DFT results

Within SG4, KBa2BiO5 (Immm, #71) (-1% (010) biaxial strain) (remark: doubtful) is found to have an orientationally averaged effective hole mass (harmonic average) of 1.781 m₀. Within PBEsol, Sr2ZnPAs (Cmc21, #36) (at 4 GPa) is found to have an orientationally averaged effective hole mass (harmonic average) of 0.299 m₀ and a median of the energy distribution of optical transitions of 3.421 eV. Within r2SCAN, Mg4Sn3S7 (Imm2, #44) is found to have an orientationally averaged effective hole mass (harmonic average) of 0.312 m₀. Within TM, Ac2SeH4 (R-3m) is found to have an orientationally averaged effective hole mass (harmonic average) of 0.424 m₀. BaCrPO6 (P312) was studied in SCAN, where its orientationally averaged effective hole mass (harmonic average) equals 1.640 m₀ and its maximum local spin moment equals 1.142 μB. indium selenoiodide (P3m1, #156) was studied in rev-vdW-DF2, where its orientationally averaged effective hole mass (harmonic average) equals 0.684 m₀. Within r2SCAN+rVV10, silicon monotelluride (Cmc21, #36) (+1.5% [001] uniaxial strain, lateral dimensions fixed) (remark: doubtful) is found to have an orientationally averaged effective hole mass (harmonic average) of 0.395 m₀. Within mBEEF, bismuth selenoiodide (P21/m, #11) (+0.5% (100) biaxial strain) is found to have an orientationally averaged effective hole mass (harmonic average) of 2.526 m₀. ZnNi2Br6 (P-31m, #162) was studied in HLE16 (remark: doubtful), where its orientationally averaged effective hole mass (harmonic average) equals 1.418 m₀. C4HN5 (P21/c, #14) (uniaxially strained by +1% along [100]) was studied in r2SCAN+D3(BJ)-ATM, where its orientationally averaged effective hole mass (harmonic average) equals 5.859 m₀, its energy relative to the unstrained structure equals 0.041 meV/atom and its axial stress under uniaxial loading (tensile positive) equals 0.118 GPa. ordered In0.5Al0.25Ga0.25Se (P1, #1) (-1.6% (010) biaxial strain) was studied in PBEsol, where its orientationally averaged effective hole mass (harmonic average) equals 0.294 m₀, its energy relative to the unstrained structure equals 2.454 meV/atom and its average in-plane stress (tensile positive) equals -0.929 GPa. C10H6O2 (P-1, #2) (at 0.5 GPa) was studied in rVV10, where its orientationally averaged effective hole mass (harmonic average) equals 1.502 m₀. TeAsCl (P3m1, #156) was studied in TASK, where its orientationally averaged effective hole mass (harmonic average) equals 0.953 m₀. ordered Sn0.2Ge0.8Se0.6Te0.4 (I4mm, #107) (+2% (110) biaxial strain) was studied in PBEsol (remark: doubtful: the gap is so narrow that the bands may be inverted), where its orientationally averaged effective hole mass (harmonic average) equals 0.159 m₀. ScInAl2O6 (P-3m1, #164) was studied in LDA, where its orientationally averaged effective hole mass (harmonic average) equals 1.531 m₀. C9H5N (P-1, #2) (-0.75% (001) biaxial strain) was studied in r2SCAN+D3(BJ), where its orientationally averaged effective hole mass (harmonic average) equals 3.750 m₀, its energy relative to the unstrained structure equals 0.076 meV/atom and its average in-plane stress (tensile positive) equals -0.138 GPa.